First-principles data

Crystal  Case  Functional  Remark  Result
N on O's site near the interface of amorphous Al2O3 on amorphous InGa3Zn2O8  1.2 Å into the amorphous Al2O3 from interface 1, at a site bonded to 2 Al + 1 Ga  HSE06  one site in one model; a metastable level; includes a wider rearrangement of the stack; not converged with the cell's size; an unsure charge correction; this method missed its lab check; includes rebonding  unrelaxed trap level (+4 → +3, initial-state geometry) above the valence band top of amorphous InGa$_3$Zn$_2$O$_8$ 3.26 eV; E$_{relax}$ after vertical transition (+4 → +3) 1.37 eV; configuration-coordinate difference ΔQ between the +4 and +3 charge states 13.9 amu^½ Å
zinc substituting for hafnium near the interface of amorphous HfO$_2$ on amorphous InGa$_3$Zn$_2$O$_8$  0.9 Å into the amorphous HfO2 from interface 2, at a site bonded to 6 O  HSE06  one site in one model; a metastable level; the glass itself may hold the carrier; includes a wider rearrangement of the stack; involves a charge at which the stack's own anions bond to each other; not converged with the cell's size; this method missed its lab check; includes rebonding  unrelaxed trap level (+1 → 0, initial-state geometry) above the valence band top of amorphous InGa$_3$Zn$_2$O$_8$ 3.18 eV; E$_{relax}$ after vertical transition (+1 → 0) 2.88 eV; configuration-coordinate difference ΔQ between the +1 and 0 charge states 26.2 amu^½ Å